Computed values

Task: estimate the r2SCAN ΔSCF on r2SCAN+rVV10 geometries result for a Ge atom (bonded to 4 Cl, and to 2 O of the surface) of intact adsorbed GeCl4 on amorphous HfO2 bearing 6.7 OH groups per square nanometer (surface coverage 0.84 nm⁻²) (remark: its lab check passed, but had no case like this; one small patch, and a learned potential made the glass; a 3p hole stands in for the 3d one; at best metastable, as a reacted form is lower).
Answer: Ge 3d5/2 binding energy (referenced to the vacuum level of the adsorbate-free surface, calibrated to one measured line) 36.50 eV

Task: estimate the r2SCAN+rVV10 on rev-vdW-DF2 geometries result for an ordered monolayer of the carboxylic acid C3H6O2 (R-COOH → RCOO* + ½ H2, R = ethyl) on unmodified iridium (111) (coverage 3.93 molecules nm⁻², 1 per surface cell) (remark: this kind of calculation missed its lab check; such changes were mostly too negative).
Answer: work function shift ΔΦ on coating -2.03 eV

Q: What does GGA-PBEsol give for the band of the bend of OH bonded to Ga and In (the lower in wavenumber of 2 such; one mode per cell) at the reacting site before the step O-H* + O-MoO2Cl* → (O)2MoO2* + HCl (earlier: MoO2Cl2 binds at O-H and loses Cl as HCl) on amorphous InGaZnO4 slab bearing 6.9 OH per square nanometer of surface (A_cell = 1.2 nm²) (remark: such values missed their lab check in r2SCAN+rVV10; one small patch, and a learned potential made the glass)?
A: The vibrational frequency in the harmonic approximation is 720 1/cm.

Task: estimate the GGA-PBEsol result for the band of the Hf-N stretch of N bonded to two C and Hf (mixed with the rock of CH3 bonded to N; 2 modes per cell) at the reacting site after the step N-H* + Hf(NMe2)4 → N-Hf(NMe2)3* + HNMe2 on β-Si3N4(10-10) with NH2 and NH coverages of 4.5 and 4.5 nm⁻² (A_cell = 1.3 nm²) (remark: such values missed their lab check in r2SCAN+rVV10; the product may have lower forms; less sure, as it couples to atoms that were held).
Answer: harmonic freq. (intensity-weighted avg.) 509 1/cm

Q: What does r2SCAN ΔSCF on r2SCAN+rVV10 geometries give for an F atom (in F5Mo; bonded to Mo; one of 5 alike) of the adsorbed product of the step MoF6 → MoF5* + F* on Pt(111) (clean surface) (surface coverage 0.94 nm⁻²) (remark: its lab check passed, but had no case like this; the program warned about the relaxation's electronic state; the product may have lower forms; a charge-transfer final state, so the main line may lie higher)?
A: The F 1s BE (vs. EF, one-point calibration to experiment) is 683.20 eV.

Task: estimate the r2SCAN with semicore states result for an In atom (bonded to 6 O at 2.05 to 2.43 Å) in amorphous In2O3 (defect-free, quenched sample 7) (remark: such values missed their lab check, which had only other elements; a learned potential made the glass).
Answer: ¹¹⁵In quadrupolar coupling constant C_Q -347 MHz

Q: What does r2SCAN with semicore states give for an O atom (bonded to 4 Zn at 1.88 to 2.05 Å) in Ga-Zn-O in the amorphous phase (Ga:Zn at. ratio 1:5) (quenched structure 5, no defects) (remark: such values missed their lab check; a learned potential made the glass)?
A: The ¹⁷O quadrupole coupling constant (C_Q) is 2.72 MHz.

Q: What does DFT-LDA give for rock salt AlN with Zn on 12.5% of the cation sites and Sn on 12.5% of the cation sites (stress-free, one quasi-random Al36Zn6Sn6N48 cell) (remark: the same calculation in r2SCAN+rVV10 missed its lab check)?
A: The relative energy (wurtzite phase = 0) is 322.8 meV per formula unit.

Q: What does r2SCAN meta-GGA give for a Zn atom (bonded to 4 O; 3.96 Å from the defect) at an O vacancy holding one H (charge -1; as H on metal; the missing O was bonded to 2 In and 1 Zn; nearest metals In at 1.4 Å, In at 2.0 Å, Zn at 3.1 Å, Zn at 3.2 Å and In at 3.7 Å) in In-Zn-O in the amorphous phase (In:Zn at. ratio 2:1) (remark: such values missed their lab check; a learned potential made the glass; metals trap two of the electrons, and in HSE06 such forms are almost never as stable as charge +1; includes a lasting rearrangement of the glass)?
A: The ⁶⁷Zn NQCC (C_Q) is 32.6 MHz and the EFG tensor asymmetry is 0.36.

Task: estimate the optB88-vdW on rev-vdW-DF2 geometries result for an ordered monolayer of the carboxylic acid C7H6O2 (R-COOH → RCOO* + H*, R = phenyl, H* on a surface anion) on bare (110)-oriented RuO2 surface (coverage 3.4 molecules nm⁻², 2 per surface cell) (remark: not checked against measurements; r2SCAN+rVV10's magnetism here may be an artefact; noisy by about 0.05 eV).
Answer: work function of the bare surface 5.76 eV

Q: What does RPBE on rescaled r2SCAN geometries give for an additional N atom in a-Ta50C25N25 (single model, ground-state site, Ta neighbours (2.10, 2.14, 2.15, 2.19, 2.25 Å), ZPE not included) (remark: not checked against measurements; a learned potential made the glass)?
A: The solution energy per atom at the energetically most favourable site, relative to N2(g) is -1.27 eV.

Q: What does r2SCAN on HSE06 geometries give for cadmium incorporated on the germanium sublattice in rutile GeO2 [P42/mnm] (charge 0, spin 1, about D2h symmetry, nucleus: O with 3 Ge at 1.88 to 1.89 Å, 4.36 Å from the atom with the most spin, mean of 2 alike) (remark: in a test radical the isotropic part was over 25% off the all-electron value)?
A: The Fermi contact hyperfine coupling a_iso of ¹⁷O is -6.18 MHz and the axial component of the ¹⁷O hyperfine tensor, (A∥ − A_iso)/2 is -3.81 MHz.

Task: estimate the RPBE//rev-vdW-DF2 result for the surface reaction Mo((CH3)3CN)2Cl2(a) → Mo((CH3)3CN)2Cl(a) + Cl(a) on Mo(110) with a preadsorbed Si density of 11.4 nm⁻² (lateral cell area: 1.75 nm²) (remark: the surface itself rearranges).
Answer: transition-state level on the energy profile, with the gas-phase reactant as zero 0.55 eV

Task: estimate the HSE06 hybrid DFT result for palladium incorporated on the tantalum sublattice in B-Ta2O5 [C2/c] (remark: less sure for a partly filled d or f shell; the host's gap is unsure).
Answer: charge-state transition level (0/-) referenced to the VBM 1.26 eV, charge-state transition level (0/-) under the CBM 3.49 eV, charge-state transition level (-/2-) referenced to the VBM 2.52 eV, charge-state transition level (-/2-) under the CBM 2.23 eV, charge-state transition level (2-/3-) referenced to the VBM 2.86 eV and charge-state transition level (2-/3-) under the CBM 1.89 eV

Q: What does r2SCAN meta-GGA give for a Zn atom (bonded to 4 O; 3.64 Å from the defect) at an O vacancy holding one H (charge -1; as H on metal; the missing O was bonded to 2 In, 1 Ga and 1 Zn; nearest metals In at 1.8 Å, In at 2.2 Å, Ga at 2.4 Å, Zn at 2.8 Å and Zn at 3.4 Å) in amorphous In-Ga-Zn oxide (In:Ga:Zn = 2:1:3) (remark: such values missed their lab check; a learned potential made the glass; it may ionize in a larger cell; metals trap two of the electrons, and in HSE06 such forms are almost never as stable as charge +1; includes a lasting rearrangement of the glass)?
A: The ⁶⁷Zn NQCC (C_Q) is 13.5 MHz and the EFG tensor asymmetry is 0.73.

Task: estimate the r2SCAN on HSE06 geometries result for a defect pair of boron incorporated on the carbon sublattice and gallium incorporated on the silicon sublattice in 4H-SiC (4H polytype, charge -1, spin 1/2, on the hexagonal site of Si and the quasi-cubic site of C, about Cs symmetry, nucleus: C with 4 Si at 1.88 to 1.90 Å, 2.99 Å from the atom with the most spin) (remark: in a test radical the isotropic part was over 25% off the all-electron value).
Answer: ¹³C isotropic hyperfine parameter a_iso 15.4 MHz and axial component b of the carbon-13 hyperfine tensor (A∥ = a + 2b) 3.79 MHz

Task: estimate the r2SCAN-D4//ωB97X-D3(BJ) result for the gas-phase abstraction AlCl3 + GeH3 → AlCl2 + GeH3Cl.
Answer: enthalpy of reaction at 298 K 73.0 kJ/mol

Q: What does transition-state theory on rev-vdW-DF2//r2SCAN+rVV10 give for the reaction Si3H8(g) → Si2H5* + SiH3* (dissociative adsorption; Si2H5 goes to the Ge atom and SiH3 to the Sn atom) at neighbouring atoms of two dimers in one row (bare Ge and bare Sn) on otherwise H-passivated Ge(001)-2×1 surface (lateral cell area of 2.56 nm²) (remark: r2SCAN+rVV10 missed its lab check on barriers; a lower path may exist)?
A: The log10 r (r in s⁻¹ per free site), from the gas phase at 1 Torr and 300 °C is -1.3, the log10 r (r in s⁻¹ per free site), from the gas phase at 1 Torr and 400 °C is -1.1, the log10 r (r in s⁻¹ per free site), from the gas phase at 1 Torr and 500 °C is -1.0, the log₁₀ of the first-order rate constant for reaction from the adsorbed state, in s⁻¹, at 300 °C is 6.6, the log₁₀ of the first-order rate constant for reaction from the adsorbed state, in s⁻¹, at 400 °C is 7.3 and the log₁₀ of the first-order rate constant for reaction from the adsorbed state, in s⁻¹, at 500 °C is 7.9.

Q: What does PBEsol on HSE06 geometries give for a defect pair of aluminum incorporated on the magnesium sublattice and scandium incorporated on the magnesium sublattice in periclase (MgO) (charge +1, spin 1/2, about C2v symmetry, nucleus: Al with 6 O at 1.93 to 1.99 Å, part of the defect, 3.02 Å from the atom with the most spin)?
A: The quadrupole coupling constant CQ(²⁷Al) is 1.95 MHz and the N↑ − N↓ in the atom's Voronoi cell is 0.015 electrons.

Q: What does r2SCAN meta-GGA give for a defect pair of an oxygen interstitial and a vacant tungsten site in hexagonal Al5W [P6322]?
A: The relaxation volume in a 216-site supercell is 9.0 Å^3, the shortest defect–Al distance is 1.81 Å and the distance from the O defect atom to the center of the vacant site is 2.44 Å.

Task: estimate the r2SCAN+rVV10//rev-vdW-DF2 result for the reaction CN* → C* + N* on Al/Cu-terminated θ-CuAl2(101) (remark: not checked against measurements; the surface itself rearranges).
Answer: surface reaction energy ΔE, each adsorbate in its own cell -0.46 eV

Q: What does r2SCAN ΔSCF on HSE06 geometries give for an N atom (bonded to 2 Si at 1.73 to 1.77 Å and 1 Ga at 1.92 Å; 2.5 Å from the defect's centre; 1.2 Å into the amorphous Si3N4 from the interface at the Ga face (0001) of GaN) at an N vacancy (charge -1; 3.4 Å into the amorphous Si3N4 from the interface at the Ga face (0001) of GaN) in a stack of GaN capped with Si3N4 on its polar surfaces (remark: atoms' shifts narrowly missed their lab check; one small model of the interface; includes this model's interface dipole)?
A: The N 1s core-level shift relative to the mean binding energy inside defect-free GaN is -0.85 eV.

Q: What does PBEsol ΔSCF on r2SCAN+rVV10 geometries give for a surface Ru atom (bonded to 3 H and 9 Ru, and to Si of the adsorbate; 0.3 Å above the adsorbate-free surface's top heavy atom; one of 2 alike) beside reacted SiH2(NHtBu)2 (turned into C8H23N2Si (with H from the slab, on Ru)) on Ru(0001) with one fcc-bound H atom per top-layer Ru atom (surface coverage 0.63 nm⁻²) (remark: its lab check passed, but had no case like this; other products may be lower)?
A: The Ru 3d5/2 BE (vs. EF, one-point calibration to experiment) is 279.95 eV and the EB(Ru 3d5/2) − EB(substrate Ru 3d5/2) is -0.04 eV.

Q: What does HSE06 ΔSCF on r2SCAN+rVV10 geometries give for a C atom (in CH3AlCl; bonded to 3 H and Al) of reacted AlMe2Cl (split into CH3AlCl2 (with Cl from the slab, on Cl) and CH3 (on Si)) on α-cristobalite-type SiO2(101) with a surface chlorine concentration of 4.9 × 10¹⁸ atoms m⁻² (surface coverage 0.61 nm⁻²) (remark: its lab check passed, but had no case like this; other products may be lower)?
A: The C 1s binding energy (referenced to the vacuum level of the adsorbate-free surface, calibrated to one measured line) is 289.15 eV.

Task: estimate the HSE06 + one-dimensional multiphonon theory result for a defect pair of nitrogen incorporated on the oxygen sublattice and a vacant gallium site in β-Ga2O3 [C2/m] (Ga site: 4-fold O coordination, mean distance 1.84 Å, O site: 3-fold Ga coordination, mean distance 1.87 Å, net moment 1 μB (q = -1) and 0 μB (q = -2), metastable geometry for q = -1) (remark: one charge is never the lowest (negative U); such values missed their lab check badly, and real capture can be far faster).
Answer: electron trapping cross-section at 300 K, direct multiphonon mechanism, trap charge -1 before capture 3.6e-17 cm², electron trapping cross-section at 150 K, direct multiphonon mechanism, trap charge -1 before capture 1.5e-17 cm², electron trapping cross-section at 450 K, direct multiphonon mechanism, trap charge -1 before capture 5e-17 cm², direct multiphonon rate coefficient for electron capture at T = 300 K into the defect with initial charge q = -1 8.2e-10 cm³/s and Eσ for electron capture near 300 K, initial charge state q = -1 0.03 eV

Q: What does LDA on r2SCAN+rVV10 geometries give for a ferroelectric Pca2_1 Hf0.5Zr0.5O2(001) film sandwiched between Mo(110) electrodes under short-circuit conditions (8 cation planes thick, ordered alloy, bcc Mo strained to fit the film, abrupt single-domain model, polarization counted from cubic fluorite, with Y in place of all the outermost cations and 1/2 O removed for each outermost cation at its top interface, at the bottom electrode) (remark: the same calculation in r2SCAN+rVV10 missed its lab check; includes any change in the interface's bonding)?
A: The electron barrier change ΔΦn upon polarization switching (away from the electrode minus toward it) is 0.08 eV.

Q: What does HSE06 hybrid DFT give for Si-site N complexed with H in the vicinity of the Si(001)–Si2N2O interface (3.9 Å deep in Si, measured from interface 1) (remark: one site in one model)?
A: The net spin magnetic moment in charge state +1 is 1 μB and the largest atomic Hirshfeld spin population, on Si, charge state +1 is 0.54 μB.

Task: estimate the r2SCAN meta-GGA result for an N atom (bonded to 5 Ta at 2.02 to 2.46 Å; 3.5 Å from the defect's centre; in the electrode's outer plane) at Al on Hf's site (3.2 Å into the monoclinic HfO2(001) from the electrode's outer plane) in a stack of monoclinic HfO2(001) sandwiched between TaN(001) electrodes (remark: one small model of the interface; the stack has a lower, rebuilt form; includes a wider rearrangement of the stack; atoms move off their sites).
Answer: ground-state atoms-in-molecules (AIM) charge on N -1.68 e

Task: estimate the harmonic transition-state theory on r2SCAN+rVV10//rev-vdW-DF2 result for NH3* + Br* → NH2* + HBr* on Si/Ti-terminated C54-type TiSi2(131) (a < b < c setting) (remark: the same calculation in rev-vdW-DF2 missed its lab check on barriers).
Answer: log₁₀(k1/s⁻¹), forward step, per site with θ = 1 for each adsorbed reactant, T = 200 °C -11.0, log₁₀(k1/s⁻¹), forward step, per site with θ = 1 for each adsorbed reactant, T = 300 °C -7.0, log₁₀(k1/s⁻¹), forward step, per site with θ = 1 for each adsorbed reactant, T = 400 °C -4.3 and log10 of the reverse reaction rate per site in s⁻¹ at unit coverages and 300 °C 8.8

Task: estimate the r2SCAN meta-GGA result for an O atom (bonded to 2 In and 1 Zn; 3.61 Å from the defect) at interstitial H (charge +1; as a hydroxyl; nearest metals In at 2.4 Å, Zn at 2.4 Å, In at 2.7 Å, Zn at 2.7 Å and In at 2.7 Å) in amorphous In-Zn oxide (In:Zn = 1:1) (remark: such values missed their lab check; a learned potential made the glass).
Answer: ¹⁷O quadrupole coupling constant (C_Q) 4.46 MHz and EFG tensor asymmetry 0.69

Task: estimate the r2SCAN+rVV10 result for a loss peak (mostly the O-H stretch of OH bonded to three La) in the infrared difference spectrum (after less before, reacting groups only, field normal to the surface, 20 cm-1 line width) of the step O-H* + HfCl4 → O-HfCl3* + HCl on hydroxylated (0001) surface of hexagonal La2O3 with 10.0 OH groups per square nanometer (A_cell = 1.2 nm²) (remark: such values missed their lab check in r2SCAN+rVV10; one of several forms of this termination; the product may have lower forms).
Answer: vibrational frequency in the harmonic approximation 3809 1/cm

Q: What does r2SCAN with a full core hole give for an O atom (neighbours Ga at 1.84 Å (which has 4 O), Ga at 1.90 Å (5 O), Ga at 1.91 Å (3 O); 2.96 Å from the defect) at an O vacancy (charge 0; the missing O was bonded to 1 In and 2 Ga; nearest metals Ga at 1.3 Å, Ga at 1.7 Å, In at 2.5 Å, Ga at 3.1 Å and Ga at 3.4 Å) in amorphous indium gallium zinc oxide with an atomic ratio of In:Ga:Zn = 1:4:1 (remark: such values missed their lab check; a learned potential made the glass)?
A: The O K-edge onset energy relative to that of the same atom in the defect-free cell is -0.40 eV and the shift in the center of gravity of the O K-edge absorption relative to the same atom without the defect is -0.05 eV.